First-principles data

| Formula | Symmetry | Functional | Result | observed |
|---|---|---|---|---|
| ScAsO4 | No. 63 | r2SCAN meta-GGA | theoretical density 3.64 g/cc; energy relative to competing phases 61 meV per atom | - |
| Lu2CoRhO6 | No. 14 | r2SCAN+U | theoretical density 9.61 g/cc; energy relative to competing phases 30 meV per atom | - |
| Cu2MnO4 | No. 74 | r2SCAN meta-GGA | theoretical density 5.83 g/cc; cohesive energy 4.47 eV atom⁻¹; DOS at the Fermi level 0.18 per eV per atom | - |
| D019 Ti3Al | - | r2SCAN meta-GGA | theoretical density 4.28 g/cc; energy relative to competing phases -41 meV per atom; cohesive energy 4.71 eV atom⁻¹; DOS at the Fermi level 0.53 per eV per atom | density = 4.2 g/cm³ |
| La5Ni8Cu4 | No. 119 | r2SCAN meta-GGA | theoretical density 8.11 g/cc; energy relative to competing phases 105 meV per atom; cohesive energy 4.40 eV atom⁻¹; DOS at the Fermi level 0.37 per eV per atom | - |
| Pr5Si3O12N | No. 176 | r2SCAN meta-GGA | theoretical density 5.70 g/cc; energy relative to competing phases 47 meV per atom | - |
| NbOBr2Cl | No. 5 | r2SCAN+rVV10 | theoretical density 4.01 g/cc; energy relative to competing phases -1 meV per atom; cohesive energy 4.48 eV atom⁻¹ | - |
| Cs3Co2O5 | No. 12 | r2SCAN+U | theoretical density 4.77 g/cc; energy relative to competing phases 23 meV per atom | - |
| BiCrO3 | No. 161 | r2SCAN meta-GGA | theoretical density 8.62 g/cc; energy relative to competing phases 21 meV per atom; cohesive energy 4.70 eV atom⁻¹ | BiCrO3 (perovskite, C2/c): density = 8.715 g/cm³ (from unit-cell volume) |
| TiMnSi | Pnma | r2SCAN meta-GGA | theoretical density 5.12 g/cc; energy relative to competing phases 13 meV per atom; cohesive energy 4.85 eV atom⁻¹; DOS at the Fermi level 0.21 per eV per atom | - |
| CsCoCl3 | No. 194 | DFT (PBE) | theoretical density 3.51 g/cc; energy relative to competing phases 3 meV per atom; cohesive energy 3.24 eV atom⁻¹; DOS at the Fermi level 0.46 per eV per atom | - |
| Ca2Cu3O5 | No. 65 | r2SCAN meta-GGA | theoretical density 4.96 g/cc; energy relative to competing phases 26 meV per atom; cohesive energy 4.75 eV atom⁻¹ | - |